First-principles data

FeSi-type RuSi, I at the Si position by DD-RSH-CAM → distance between I and its nearest neighbor Ru in the +3 charge state 2.46 Å, distance of the I atom from the lattice site, charge +3 0.04 Å, distance between I and its nearest neighbor Ru in the +2 charge state 2.48 Å, distance of the I atom from the lattice site, charge +2 0.01 Å, distance between I and its nearest neighbor Ru in the +1 charge state 2.49 Å, distance of the I atom from the lattice site, charge +1 0.03 Å